Calculated properties

PBEsol on r2SCAN+rVV10 geometries gives a free-standing (010) slab of polar orthorhombic (Pca21) ZrO2 with 6 cation layers (polarization along c, 2×1 supercell of 54 Å², unpassivated, 1 Sr on Zr sites plus 1 V_O, dopants in the central layers) (remark: not checked against measurements; includes a rearrangement of a face) a solution energy with chemical potentials set by B1 SrO and m-ZrO2 of -0.316 eV per Sr and an absolute value of the change in the vacuum potential jump on dopant incorporation of 1.07 eV. r2SCAN+rVV10 predicts that the band of the bend of OH bonded to two Zn (the lower in wavenumber of 2 such; one mode per cell) at the reacting site after the step O-H* + SiH3(NiPr2) → O-SiH3* + HNiPr2 on amorphous InGaZnO4 slab bearing 6.9 OH per square nanometer of surface (1.2 nm² supercell) (remark: such values missed their lab check in r2SCAN+rVV10; one small patch, and a learned potential made the glass; the product may have lower forms; less sure, as it couples to atoms that were held) has a harmonic wavenumber of 694 cm⁻¹ and a harmonic frequency ω of the deuterated analog (D for H) of 516 cm⁻¹.